Calculated properties

A substitutional Mo dopant in silicon (charge -1, spin 1/2, about D2d symmetry) was studied in DD-PBE0 on HSE06 geometries, where its total spin-up minus spin-down population of the Mo atoms equals 0.94 electrons and its total spin-up minus spin-down population of the Si atoms equals 0.06 electrons.